DFT results

DFT (r2SCAN) predicts that Zn at the Σ9 symmetric tilt GB in fcc Cu with boundary plane (114) and tilt axis [1-10] (substitutional solute on the Cu site, 0.92 atoms nm⁻²) (remark: a lower structure may exist) has a minimum Zn-Cu internuclear distance of 2.54 angstrom, a Bader charge of the Zn solute of 0.28 e and a segregation-induced normal expansion of the grain boundary, relative to the undecorated boundary of 0.01 angstrom.